Computed values

crystal	symmetry	case	method	remark	result
IrCu	#166	-	PBE	-	near-Fermi-level density of states (DOS, window half-width ≈ 0.2 eV) 1.231 states/eV per atom; Fermi-surface average of v$_F$ 3.447 10⁵ m/s
Zr3Cu	Pm-3m	-	PBEsol	-	near-Fermi-level density of states (DOS, window half-width ≈ 0.2 eV) 1.211 states/eV per atom; Fermi-surface average of v$_F$ 3.013 10⁵ m/s
L12 Ni$_3$Si	-	at the lattice parameters of Ni$_3$Ge	LDA	doubtful	near-Fermi-level density of states (DOS, window half-width ≈ 0.2 eV) 0.464 states/eV per atom
ZrVC$_2$	#166	-	PBEsol	-	near-Fermi-level density of states (DOS, window half-width ≈ 0.2 eV) 0.433 states/eV per atom; Fermi-surface average of v$_F$ 4.101 10⁵ m/s
NiCuBC	#38	-	LDA	-	near-Fermi-level density of states (DOS, window half-width ≈ 0.2 eV) 0.344 states/eV per atom; Fermi-surface average of v$_F$ 3.454 10⁵ m/s
ScTi3N4	Pm-3m	+2% biaxial strain in the (001) plane	PBE	-	near-Fermi-level density of states (DOS, window half-width ≈ 0.2 eV) 0.404 states/eV per atom; strain energy per atom 14.08 meV/atom; average of the two in-plane principal stresses (tension taken as positive) 10.73 GPa
α-Sn	#227	+0.5% biaxial strain parallel to (001)	LDA	-	near-Fermi-level density of states (DOS, window half-width ≈ 0.2 eV) 0.081 states/eV per atom
W$_3$Mo$_2$	#69	-1.2% biaxial strain parallel to (100)	PBEsol	-	near-Fermi-level density of states (DOS, window half-width ≈ 0.2 eV) 0.503 states/eV per atom; strain energy per atom 9.008 meV/atom; average of the two in-plane principal stresses (tension taken as positive) -7.337 GPa